formula  case  method  remark  initial-state Zn 1s core-level binding energy shift relative to the Zn average in the defect-free film [eV]  ΔE<sub>B</sub>(Zn 1s, initial state) with respect to the same site in the defect-free cell [eV]
non-crystalline Ga-Zn oxide of metal composition Ga:Zn = 1:5  Zn atom (bonded to 4 O; 2.37 Å from the defect) at interstitial H (charge -1; as H on metal; nearest metals Zn at 1.7 Å, Zn at 2.0 Å, Zn at 2.4 Å, Zn at 2.5 Å and Zn at 2.9 Å)  r²SCAN  not checked against measurements; a learned potential made the glass; usually not the lowest form at this charge; without the cell's charged background, about 0.2 eV higher per unit of positive charge; with the core hole its sign may differ  0.02  -0.02